Computed values

PbZrO₃ (Pbam, no. 55), Co_Pb, site 4g, CN = 4 (O), d_avg = 2.50 Å by DFT (r2SCAN) => unpaired electrons (charge +4) 3, unpaired electrons (charge +3) 2, unpaired electrons (charge +1) 2, unpaired electrons (charge 0) 1, unpaired electrons (charge -1) 2, unpaired electrons (charge -2) 1
B-Ta₂O₅, Pt_Ta by DFT (r2SCAN) (remark: the spin is unsure) => unpaired electrons (charge -5) 0.0
GaAl7N8 (Cm), interstitial Pt, an ordered alloy by DFT (r2SCAN) (remark: the spin is unsure; a lower state may be missing) => unpaired electrons (charge -2) 0.0, local moment on the Pt atom (charge +3, in its PAW sphere) 0.39 μB, local moment on the Pt atom (charge +1, in its PAW sphere) 0.46 μB, local moment on the Pt atom (charge -1, in its PAW sphere) 0.01 μB
cuprite Cu₂O, Pb_Cu by DFT (r2SCAN) (remark: the spin is unsure) => unpaired electrons (charge +1) 0.0, unpaired electrons (charge 0) 1, unpaired electrons (charge -1) 2, local moment on the Pb atom (charge -1, in its PAW sphere) 0.22 μB
Ga7AlAs8 (F-43m), Ru on Al's site, an ordered alloy by DFT (r2SCAN) (remark: the spin is unsure) => unpaired electrons (charge +1) 0.0, unpaired electrons (charge 0) 1, local moment on the Ru atom (charge 0, in its PAW sphere) 0.55 μB
HfSiO₄ (I4₁/amd, no. 141), Ru_Si by DFT (r2SCAN) (remark: the spin is unsure) => unpaired electrons (charge +3) 1, unpaired electrons (charge +2) 2, unpaired electrons (charge -1) 1, unpaired electrons (charge -3) 1, unpaired electrons (charge -4) 0.0, local moment on the Ru atom (charge +3, in its PAW sphere) 0.55 μB
ordered PbZr₀.₅Ti₀.₅O₃ (R3m, no. 160), Pdᵢ by DFT (r2SCAN) (remark: the spin is unsure; a lower state may be missing) => unpaired electrons (charge +4) 0.0, unpaired electrons (charge +2) 0.0, unpaired electrons (charge +1) 1, unpaired electrons (charge 0) 0.0, local moment on the Pd atom (charge +1, in its PAW sphere) 0.64 μB
ordered Mg₀.₇₅Cd₀.₂₅Te (P4̄3m, no. 215), Ta_Cd, atomically ordered alloy by r2SCAN+rVV10 (remark: the spin is unsure) => unpaired electrons (charge +3) 0.0, unpaired electrons (charge +2) 1, unpaired electrons (charge +1) 2, unpaired electrons (charge 0) 3, local moment on the Ta atom (charge +2, in its PAW sphere) 0.72 μB, local moment on the Ta atom (charge +1, in its PAW sphere) 1.32 μB